Simulation summary

Compound & Space group & Functional & Remark & E$_{form}$ [eV per atom] \\
\hline
tetragonal In$_2$CuO$_4$ & P4/ncc & PBEsol & not the ground state & -1.26 \\
tetragonal Y$_4$Sc & I4/m & WC & doubtful: it includes the strain energy of another functional's geometry & 0.06 \\
orthorhombic VMoIrAu & Pmmm & r2SCAN+SOC & - & -0.13 \\
LiC2S2 & C2/m & optB88-vdW & - & -0.20 \\
orthorhombic KCuS & Cmcm & PBEsol & - & -0.72 \\
monoclinic ordered Ba$_{0.75}$Ca$_{0.25}$AgSn & C2 & MACE-MPA-0 (machine-learned potential) & - & -0.52 \\
tetragonal CaLa$_2$Cu & P4mm & HSE06 & doubtful: it includes the strain energy of another functional's geometry & -0.01 \\
tetragonal AgHg$_2$InTe$_4$ & I$\bar{4}$2m & PET-MAD-S 1.6 (machine-learned potential) & - & -0.29 \\
monoclinic MgSbTe$_2$Br & C2/m & PBEsol & - & -0.65 \\
rhombohedral ordered In$_{0.5}$Al$_{0.5}$P$_{0.75}$As$_{0.25}$ & R3m & r2SCAN & - & -0.51 \\
triclinic ordered CdNSe$_{0.5}$S$_{2.5}$ & P1 & HSE06+D3(BJ) & - & 0.11 \\
Na2AgAsSe4 & I-4 & MACE-MPA-0 (machine-learned potential) & - & -0.50 \\
In4N3As & Pmm2 & MS0 & - & 0.13 \\
orthorhombic ordered Mg$_{0.5}$Zn$_{0.5}$Pd & Cmmm & HSE06 & doubtful: it includes the strain energy of another functional's geometry & -0.80 \\
hexagonal LaPt$_4$Pd & P$\bar{6}$m2 & optB88-vdW & - & -0.74 \\
MgHfAsP & P2/m & optB88-vdW & doubtful: it includes the strain energy of another functional's geometry & -0.89 \\